According to r²SCAN, orthorhombic europium(II) borohydride (Eu(BH4)2) [Fdd2, #43] has an effective density of states in the valence band at room temperature of 1.3e+21 cm⁻³ and an energy offset ΔE to the next same-spin valence band of 0.00 eV.
According to r²SCAN+U, monoclinic MgMn2Si4O12 [C2, #5] has an effective density of states in the valence band at room temperature of 1.9e+20 cm⁻³, an energy offset ΔE to the next same-spin valence band of 0.88 eV and an absolute energy difference between the majority- and minority-spin VBMs of 0.29 eV.
At the r²SCAN+rVV10 level, monoclinic Tl2PuSbTe4 [P2/m, #10] shows an effective density of states in the valence band at room temperature of 2.4e+18 cm⁻³, an energy offset ΔE to the next same-spin valence band of 0.94 eV and an absolute energy difference between the majority- and minority-spin VBMs of 0.13 eV.
At the r²SCAN level, LiGdP2S6 [P-1] shows an effective density of states in the valence band at room temperature of 6.4e+19 cm⁻³, an energy offset ΔE to the next same-spin valence band of 0.19 eV and an absolute energy difference between the majority- and minority-spin VBMs of 0.04 eV.
According to r²SCAN, monoclinic LiNpClF4 [C2/m, #12] has an effective density of states in the valence band at room temperature of 1.1e+21 cm⁻³, an energy offset ΔE to the next same-spin valence band of 0.01 eV and an absolute energy difference between the majority- and minority-spin VBMs of 1.08 eV.
At the r²SCAN level, orthorhombic Cu2AlF6 [Pnnm, #58] shows an effective density of states in the valence band at room temperature of 2.1e+21 cm⁻³, an energy offset ΔE to the next same-spin valence band of 0.00 eV and an absolute energy difference between the majority- and minority-spin VBMs of 1.10 eV.
At the r²SCAN+rVV10 level, triclinic C32H22CuN8O4S4 [P1, #1] shows an effective density of states in the valence band at room temperature of 3.2e+20 cm⁻³, an energy offset ΔE to the next same-spin valence band of 0.26 eV and an absolute energy difference between the majority- and minority-spin VBMs of 0.23 eV.
At the r²SCAN+U level, triclinic vanadyl difluoride (VOF2) [P1, #1] shows an effective density of states in the valence band at room temperature of 5.4e+20 cm⁻³, an energy offset ΔE to the next same-spin valence band of 0.04 eV and an absolute energy difference between the majority- and minority-spin VBMs of 0.13 eV.